Q: What does WC give for Pt5ScAs in P4/mmm, No. 123 (remark: doubtful: it includes the strain energy of another functional's geometry)?
A: The formation energy is -0.75 eV/atom.

Task: estimate the optPBE-vdW result for NbTiN2 in R-3m, No. 166.
Answer: formation energy -1.50 eV/atom

Q: What does r2SCAN give for Cd3CrTe4 in P-43m, No. 215?
A: The formation energy is -0.36 eV/atom.

Task: estimate the r2SCAN result for NiBa4 in Pm-3m, No. 221.
Answer: formation energy 0.07 eV/atom